Calculated properties

With hybrid DFT (HSE06), we obtain for Hg3Zn3SeS3Te2 in #8 (remark: doubtful: it includes the strain energy of another functional's geometry) a mixing energy relative to Hg3Zn3Se4Te2 and Hg3Zn3S4Te2 in the Cm structure of 0.046 meV atom⁻¹.